AMSET (on r2SCAN's bands) predicts that Be8Ge8BiAs3P12 (C2, monoclinic) (light: sun, lifetime: 1, gap: HSE06, bands: semilocal) has an electron mobility in the cell of 553.4 cm²/(V s) and a hole mobility (μ_h) of the cell's absorber of 639.2 cm²/(V s).